DFT results

The (001) surface of YSc2TlN in P4/mmm was studied in DFT (r2SCAN), where its surface energy per unit area equals 1.12 J m⁻².

Within DFT (r2SCAN), the (210) facet of B2 RuSc in Pm-3m, No. 221 is found to have a surface energy per unit area of 2.19 J m⁻².

Within r²SCAN+rVV10, the (010) surface of Ag2HgSnS4 in Pmn21 is found to have a surface energy per unit area of 0.31 J m⁻².

The (100) facet of orthorhombic Nb2N3 in Fddd, No. 70 was studied in DFT (r2SCAN), where its surface energy per unit area equals 0.96 J m⁻².

The (101) facet of triclinic Rh2Ge3Te3 in P1, No. 1 was studied in r²SCAN+rVV10 (remark: may be polar), where its surface energy per unit area equals 1.02 J m⁻².

Within DFT (PBEsol), the (001) surface of Li2Pd2Al in I4/mmm is found to have a surface energy per unit area of 0.36 J m⁻².

The (111) facet of tetragonal CO4SF2 in P-421m, No. 113 was studied in r²SCAN+rVV10, where its surface energy per unit area equals 0.12 J m⁻².

Within DFT (r2SCAN), the (102) facet of tetragonal ordered Mg0.25Cd0.25Zn0.5S in I-42m, No. 121 is found to have a surface energy per unit area of 0.54 J m⁻².

Within DFT (r2SCAN), the (100) facet of triclinic ordered MgIn0.25Ga1.75Te4 in P1, No. 1 (remark: may be polar) is found to have a surface energy per unit area of 0.39 J m⁻².

Within DFT (r2SCAN), the (0001) surface of CaCdHf2O6 in R-3 is found to have a surface energy per unit area of 0.78 J m⁻².

Within DFT (r2SCAN), the (210) facet of cubic HgSi2O4 in F-43m, No. 216 (remark: perhaps lowered by a distortion) is found to have a surface energy per unit area of 1.18 J m⁻².

The (103) facet of tetragonal MoSi in P4/nmm, No. 129 was studied in DFT (r2SCAN), where its surface energy per unit area equals 2.60 J m⁻².

Within DFT (r2SCAN), the (311) facet of cubic Ir2PbS4 in Fd-3m, No. 227 is found to have a surface energy per unit area of 0.57 J m⁻².

Within DFT (r2SCAN), the (010) facet of orthorhombic InCsO2 in Pna21, No. 33 is found to have a surface energy per unit area of 0.81 J m⁻².

The (111) facet of cubic TaTiBa2O6 in Fm-3m, No. 225 was studied in DFT (r2SCAN), where its surface energy per unit area equals 1.35 J m⁻².

The (010) surface of Pt3InSn5 in Imm2 was studied in DFT (r2SCAN), where its surface energy per unit area equals 0.71 J m⁻².

The (112) facet of tetragonal Ba3SiO5 in I4/mcm, No. 140 was studied in DFT (r2SCAN), where its surface energy per unit area equals 0.78 J m⁻².

Within DFT (r2SCAN), the (311) facet of cubic IrTaSi in F-43m, No. 216 (remark: may be polar) is found to have a surface energy per unit area of 2.93 J m⁻².

The (0001) facet of rhombohedral Zr4O2N3 in R-3m, No. 166 was studied in DFT (r2SCAN), where its surface energy per unit area equals 0.20 J m⁻².

The (110) surface of Li3Ga7N8 in Pmc21 was studied in DFT (r2SCAN), where its surface energy per unit area equals 1.42 J m⁻².

Within r²SCAN+D4, the (0001) facet of hexagonal Bi2Te3 in P63mc, No. 186 is found to have a surface energy per unit area of 0.12 J m⁻².

The (001) facet of tetragonal MgTl2O4 in P4122, No. 91 was studied in DFT (r2SCAN), where its surface energy per unit area equals 0.98 J m⁻².

Within r²SCAN+rVV10, the (001) surface of AcCuBi2 in I4/mmm is found to have a surface energy per unit area of 1.01 J m⁻².

Within DFT (r2SCAN), the (31-1) facet of monoclinic Ga2In4O9 in C2/c, No. 15 is found to have a surface energy per unit area of 1.19 J m⁻².

Within DFT (r2SCAN), the (01-12) facet of rhombohedral AlGa3PtNi3 in R3, No. 146 (spin-restricted) is found to have a surface energy per unit area of 1.71 J m⁻².

Within DFT (r2SCAN), the (001) facet of orthorhombic PtRe5B in Cmcm, No. 63 is found to have a surface energy per unit area of 2.98 J m⁻².

Within DFT (PBEsol), the (0001) facet of trigonal Th2PO2 in P-3m1, No. 164 is found to have a surface energy per unit area of 0.98 J m⁻².

Within DFT (r2SCAN), the (110) facet of pyrochlore Ta2Hg2O7 (remark: may be polar) is found to have a surface energy per unit area of 1.28 J m⁻².

Within r²SCAN+rVV10, the (130) surface of La3AgSb2Te2 in Cc is found to have a surface energy per unit area of 0.87 J m⁻².

Within DFT (r2SCAN), the (001) facet of tetragonal Nb2Zr2NaGe2O in P4/nmm, No. 129 is found to have a surface energy per unit area of 0.49 J m⁻².

Within DFT (r2SCAN), the (01-18) facet of rhombohedral Cu2ZrScAs3 in R3m, No. 160 is found to have a surface energy per unit area of 0.72 J m⁻².

Within DFT (r2SCAN), the (10-1) surface of PbTi2O6 in C2/m is found to have a surface energy per unit area of 0.84 J m⁻².